Computed values

Formula, Space group, System, Method, Result
BaPt2Ga2, "P4/nmm, tetragonal", "V_Ba^0 defect, 30-atom cell", PBEsol, mean density of states in a window of roughly ±0.4 eV centred on E_F 0.522 states/eV per atom
TiNb3C2P2, P3m1, "S substituting for P (next to 3 Nb and 3 Ti), 1 in 8", HSEsol, mean density of states in a window of roughly ±0.4 eV centred on E_F 0.240 states/eV per atom
YRu2Ga2B, P4/mmm, "Mn substituting for Ru, 1 in 8", r2SCAN, mean density of states in a window of roughly ±0.4 eV centred on E_F 0.409 states/eV per atom
SnSi5, P3m1, "Al substituting for Si (site 1 of 10), 1 in 30", PBEsol, mean density of states in a window of roughly ±0.4 eV centred on E_F 0.113 states/eV per atom
Ca2RhAl3, "R-3m, rhombohedral", "V_Rh^0 defect, 24-atom cell", AM05, mean density of states in a window of roughly ±0.4 eV centred on E_F 0.531 states/eV per atom
Fe4Pt3Ni5, "Pm, monoclinic", -, r2SCAN, mean density of states in a window of roughly ±0.4 eV centred on E_F 0.744 states/eV per atom; spin polarization near the Fermi level -61.74 %; max. atomic spin moment m_s 3.192 μB
MgCrIn5, "P4/mmm, tetragonal", "Mn_Cr defect, 1 in 4", r2SCAN, mean density of states in a window of roughly ±0.4 eV centred on E_F 0.397 states/eV per atom; spin polarization near the Fermi level 2.13 %; total magnetization of the cell 0.120 μB; max. atomic spin moment m_s 3.778 μB
HfPt2Ni, "P4/mmm, tetragonal", "Ta_Hf defect, 1 in 8", r2SCAN+rVV10, mean density of states in a window of roughly ±0.4 eV centred on E_F 0.444 states/eV per atom
TiNb5Mo6, "Immm, orthorhombic", "V_Mo^0 defect (next to 7 Nb and 1 Ti), 24-atom cell", PBEsol, mean density of states in a window of roughly ±0.4 eV centred on E_F 0.936 states/eV per atom
ScPd14Zn, "P4/mmm, tetragonal", -, OFR2, mean density of states in a window of roughly ±0.4 eV centred on E_F 1.121 states/eV per atom
Ta3W3C2N4, "P3m1, trigonal", -, r2SCAN, mean density of states in a window of roughly ±0.4 eV centred on E_F 0.165 states/eV per atom
TiCoSi, P-62m, "Mn substituting for Ti, 16.7% Mn", HSE06, mean density of states in a window of roughly ±0.4 eV centred on E_F 0.308 states/eV per atom; spin polarization near the Fermi level -4.78 %; total magnetization of the cell 11.62 μB; max. atomic spin moment m_s 3.982 μB